Calculated properties

| Compound | Space group | Theory | Result |
|---|---|---|---|
| CsNaSbTl | R3m, #160 | DFT-HSE06 | a 5.221 Å; lattice parameter c 20.57 Å; calculated density 4.946 g/cm3; mean nearest-neighbor separation 3.327 Å; average distance from Sb to its 6 nearest neighbors 3.189 Å |
| Mg2P2Sr | P-3m1, #164 | DFT-HSE06 | a 4.294 Å; lattice parameter c 7.242 Å; calculated density 2.845 g/cm3; mean nearest-neighbor separation 2.703 Å; shortest nearest-neighbor distance 2.595 Å |